DFT results

Q: What does optB88-vdW//rev-vdW-DF2 give for the reaction Ir(C2H4)2(Cp)* → Ir(C2H4)2* + (Cp)* on Ir(100) (remark: this method puts whole depositions too far uphill; a bond is so stretched that an adsorbate may be little more than its pieces)?
A: The reaction energy (each species adsorbed separately) is -4.04 eV.